First-principles data

At the DFT-PBEsol level, a Sb adatom on Ru(0001) (remark: not checked against measurements) shows an adatom adsorption energy E_ads (gas-phase atom as zero, negative if bound) of -4.911 eV.
According to DFT-PBEsol, a Mn adatom on W(110) (remark: the same calculation in r2SCAN+rVV10 missed its lab check on metal adatoms) has an adatom adsorption energy E_ads (gas-phase atom as zero, negative if bound) of -3.974 eV.
At the r2SCAN+rVV10 level, an isolated Mo adatom on Cu(100) with 25% Ta in the top layer (remark: this method missed its lab check on metal adatoms; a lower site may have been missed; the adatom is metastable, as it's lower once it enters or rearranges the surface; the adatom is partly embedded, or the surface buckles under it; the added element's arrangement is assumed) shows an adatom adsorption energy E_ads (gas-phase atom as zero, negative if bound) of -4.546 eV.
At the r2SCAN+rVV10 level, a single Mo adatom on Mo(110) with Ti in a quarter of its top layer (remark: this method missed its lab check on metal adatoms; the added element's arrangement is assumed) shows an adatom adsorption energy E_ads (gas-phase atom as zero, negative if bound) of -4.819 eV.
According to r2SCAN+rVV10, a single Co adatom on Co(0001) with 1/4 ML of adsorbed N (remark: this method missed its lab check on metal adatoms; the added element's arrangement is assumed) has an adatom adsorption energy E_ads (gas-phase atom as zero, negative if bound) of -4.606 eV.
At the RPBE level, a Ni adatom on Ir(111) (remark: the same calculation in r2SCAN+rVV10 missed its lab check on metal adatoms; functionals disagree on its spin) shows an adatom adsorption energy E_ads (gas-phase atom as zero, negative if bound) of -3.512 eV.
According to r2SCAN+rVV10, a Pt adatom on Ta(110) (remark: this method missed its lab check on metal adatoms) has an adatom adsorption energy E_ads (gas-phase atom as zero, negative if bound) of -7.601 eV.
At the rev-vdW-DF2 level, a single Si adatom on Si(111), with one H on each top Si atom (remark: not checked against measurements; it has partly or wholly broken a bond of the surface) shows an adatom adsorption energy E_ads (gas-phase atom as zero, negative if bound) of -2.456 eV.